First-principles data

Calculations on In incorporated on the Ni sublattice in trinickel silicide in Pm-3m, #221 (rich limits set by the pure elements or spontaneous vacancies, ignoring other compounds) with RPBE on r²SCAN geometries (remark: not checked against measurements) yield a solution energy of In under Ni-rich conditions, relative to bulk In of 1.91 eV and a solution energy of In under Si-rich conditions, relative to bulk In of 1.34 eV. Calculations on interstitially incorporated Mg in amorphous MoN (relaxed from the largest voids, mean over sites) with PBEsol on r²SCAN geometries (remark: not checked against measurements; a learned potential made the glass; the glass settled further at some sites) yield a solution energy relative to bulk Mg of -1.02 eV. Calculations on In incorporated on the N sublattice in vanadium nitride in P-6m2, #187 with optB86b-vdW on r²SCAN geometries (remark: not checked against measurements; a structure wasn't relaxed in its final electronic state) yield a dissolution energy of In with bulk In and N2 as reference states of 13.26 eV. With r²SCAN+rVV10 on rescaled r²SCAN geometries, we obtain for C trapped at a vacancy of Si in Mo3Si in Pm-3n (C next to 6 Mo, including the vacancy's formation, C taken from diamond, removed Si referred to the pure element) (remark: not checked against measurements) a heat of solution without zero-point correction of 4.76 eV. Calculations on In incorporated on the Ru sublattice in RuTi in Pm-3m, #221 (rich limits set by the pure elements or spontaneous vacancies, ignoring other compounds) with r2SCAN (remark: not checked against measurements) yield a solution energy of In under Ru-rich conditions, relative to bulk In of 2.30 eV and a solution energy of In under Ti-rich conditions, relative to bulk In of 0.61 eV. Calculations on one Xe atom in amorphous SiO2 of ordinary density, built by bond switching (at one cell's lowest site, centred 2.8 Å from the nearest atom of the undisturbed glass, closest contact Xe to O 3.04 Å) with PBE0-D3(BJ) on r²SCAN+rVV10 geometries (remark: not checked against measurements; the glass is a bond-switching model) yield a binding energy of the dissolved species in the host (free gas as zero, negative if bound) of 0.02 eV. Calculations on an extra Nb atom in amorphous Hf41Si11N48 (relaxed from the largest voids, mean over sites) with PBEsol on r²SCAN geometries (remark: not checked against measurements; a learned potential made the glass) yield a solution energy relative to bulk Nb of 0.29 eV. With RPBE on r²SCAN geometries, we obtain for Sc incorporated on the Ta sublattice in tantalum nitride in P-62m, #189 (the lowest of the inequivalent sites, rich limits set by the pure elements or spontaneous vacancies, ignoring other compounds) (remark: not checked against measurements; may not be converged with the cell's size) a solution energy of Sc under Ta-rich conditions, relative to bulk Sc of -1.85 eV and a solution energy of Sc under N-rich conditions, relative to bulk Sc of -3.81 eV.